Relaxed structures from a DFT study of the reaction O-H* + SiH2(NEt2)2 → O-SiH2(NEt2)* + HNEt2 (first ligand exchange) on hydroxylated monoclinic HfO2(001), with 7.6 bridging OH per nm²

They can include metastable forms, forms that only their symmetry keeps from distorting, and reference structures, such as a clean host or a free molecule. Many lattices were held, and may come from another functional. Learned potentials proposed many of the starting structures, and made any amorphous part.

A slab (4 C, 27 H, 32 Hf, 1 N, 72 O and 1 Si atoms), relaxed in r2SCAN+rVV10 with the first 36 atoms held:
137
Lattice="10.179 0 0 0 10.3684 0 0 0 30" pbc="T T F"
H 3.292 1.962 6
H 8.381 1.962 6.001
H 3.289 7.146 6
H 8.379 7.145 6
O 3.831 1.323 6.473
O 8.92 1.324 6.473
O 3.829 6.508 6.472
O 8.919 6.507 6.472
H 0.565 0.193 6.641
H 5.654 0.192 6.641
H 0.564 5.377 6.64
H 5.653 5.374 6.643
O 4.339 3.886 6.775
O 9.429 3.885 6.775
O 4.34 9.07 6.774
O 9.429 9.07 6.774
O 1.188 0.791 7.1
O 6.277 0.791 7.099
O 1.187 5.975 7.099
O 6.276 5.973 7.1
Hf 2.993 4.966 7.691
Hf 8.083 4.966 7.691
Hf 2.994 10.15 7.691
Hf 8.083 10.15 7.691
Hf 5.069 2.406 7.925
Hf 10.158 2.406 7.924
Hf 5.069 7.59 7.924
Hf 10.158 7.59 7.924
O 1.733 3.438 8.218
O 6.823 3.437 8.218
O 1.733 8.621 8.218
O 6.823 8.621 8.218
O 3.591 1.225 9.029
O 8.681 1.225 9.029
O 3.592 6.409 9.028
O 8.681 6.409 9.028
O 4.031 3.888 9.313
O 9.126 3.887 9.305
O 4.036 9.071 9.301
O 9.123 9.072 9.301
O 5.902 1.646 9.83
O 0.808 1.655 9.831
O 0.813 6.832 9.835
O 5.897 6.83 9.834
Hf 2.459 2.777 10.202
Hf 7.555 2.771 10.193
Hf 2.468 7.957 10.197
Hf 7.552 7.954 10.188
Hf 4.697 0.217 10.648
Hf 9.784 0.218 10.645
Hf 4.691 5.4 10.657
Hf 9.801 5.394 10.654
O 6.384 4.262 10.93
O 6.383 9.447 10.931
O 1.307 9.462 10.913
O 1.309 4.263 10.955
O 3.123 1.328 11.596
O 8.213 1.325 11.593
O 3.121 6.508 11.616
O 8.222 6.506 11.586
O 8.699 9.022 11.845
O 3.62 3.838 11.888
O 8.713 3.832 11.857
O 3.623 9.009 11.851
O 0.357 0.9 12.517
O 5.432 0.893 12.53
O 0.359 6.07 12.535
O 5.442 6.074 12.53
Hf 7.135 4.931 12.799
Hf 2.074 4.951 12.85
Hf 7.132 10.131 12.799
Hf 2.067 10.152 12.778
Hf 9.343 7.567 13.227
Hf 4.275 2.401 13.288
Hf 9.378 2.397 13.261
Hf 4.278 7.568 13.276
O 0.844 8.691 13.546
O 0.884 3.488 13.615
O 5.959 3.472 13.6
O 5.941 8.677 13.608
O 7.775 6.452 14.135
O 2.699 1.283 14.175
O 7.798 1.272 14.153
O 2.702 6.473 14.226
O 8.257 3.929 14.401
O 8.254 9.123 14.404
O 3.161 9.154 14.377
O 3.201 3.983 14.488
O 10.056 6.946 15.198
O 4.984 1.726 15.263
O 10.08 1.761 15.251
O 4.986 6.947 15.277
Hf 1.619 7.985 15.405
Hf 1.693 2.745 15.519
Hf 6.756 2.737 15.51
Hf 6.769 7.943 15.516
Hf 8.834 5.383 15.738
Hf 3.739 0.163 15.797
Hf 8.825 0.213 15.761
Hf 3.757 5.45 15.952
O 0.465 4.394 16.286
O 5.575 4.373 16.27
O 0.481 9.604 16.27
O 5.587 9.587 16.31
O 2.377 1.236 16.718
O 7.474 1.278 16.704
O 7.521 6.479 16.668
H 1.116 10.245 16.672
H 6.204 10.213 16.749
H 1.059 5.014 16.756
H 6.177 4.966 16.762
O 2.223 6.542 16.766
O 2.94 8.844 16.865
O 2.854 3.816 16.983
O 7.996 3.834 16.951
O 8.024 9.021 16.964
H 8.532 3.188 17.42
H 8.584 8.369 17.395
H 3.289 3.206 17.585
H 5.859 7.544 18.134
Si 2.951 7.734 18.134
N 4.17 6.325 18.324
H 6.725 5.09 18.668
H 4.793 3.757 18.767
H 1.649 7.571 18.845
C 5.439 6.874 18.889
H 2.481 5.277 18.978
H 3.648 8.649 19.111
C 3.501 5.436 19.331
C 6.51 5.903 19.361
H 7.439 6.468 19.479
C 4.146 4.066 19.592
H 3.365 3.311 19.727
H 5.184 7.523 19.736
H 6.263 5.475 20.333
H 3.426 5.985 20.282
H 4.758 4.055 20.493
